First-principles data

compound  symmetry  system  functional  result
Ti2MgC  R3m, no. 160  -  HSE12  density of states within about 0.2 eV of the Fermi level 0.382 states/eV per atom; mean Fermi velocity 4.767 10⁵ m/s
MoNbGe2  Imm2, no. 44  -  r²SCAN-L  density of states within about 0.2 eV of the Fermi level 0.700 states/eV per atom; mean Fermi velocity 2.805 10⁵ m/s
Zr2VC  P-6m2  -  HSE06  density of states within about 0.2 eV of the Fermi level 0.665 states/eV per atom
Nb4CN  C2/m  -  r2SCAN  density of states within about 0.2 eV of the Fermi level 0.423 states/eV per atom; Drude plasma energy (mean over directions) 4.956 eV; resistivity times mean free path, ρλ (mean over directions) 11.75 10⁻¹⁶ Ω m²
MnCoNiMg  F-43m  -  r2SCAN  density of states within about 0.2 eV of the Fermi level 0.772 states/eV per atom; mean Fermi velocity 2.516 10⁵ m/s; spin polarisation near the Fermi level -35.22 %; largest spin moment on one atom 3.443 μB
RhAl5  P4/mmm  -  LDA  density of states within about 0.2 eV of the Fermi level 0.353 states/eV per atom
WFe3Si2  P4/mmm  +0.75% uniaxial strain along [100]  mTASK  density of states within about 0.2 eV of the Fermi level 0.364 states/eV per atom
ZrScLu2P4  P2/m, no. 10  -  revTPSS  density of states within about 0.2 eV of the Fermi level 0.213 states/eV per atom
HfReSi  P-62m  -  r2SCAN  density of states within about 0.2 eV of the Fermi level 0.244 states/eV per atom
NbSiAs  P4/nmm, no. 129  -  HSE06  density of states within about 0.2 eV of the Fermi level 0.189 states/eV per atom
SnLu3C  Pm-3m, no. 221  using the Sc3SnC cell parameters  LAK  density of states within about 0.2 eV of the Fermi level 0.334 states/eV per atom
IrB2  Pmmn, no. 59  -  PBEsol  density of states within about 0.2 eV of the Fermi level 0.273 states/eV per atom; shear modulus (Hill average) 105.6 GPa; Young's modulus (Hill average) 282.9 GPa; Poisson's ratio (Hill average) 0.340; longitudinal speed of sound in a polycrystal 5.881 km/s; transverse speed of sound in a polycrystal 2.896 km/s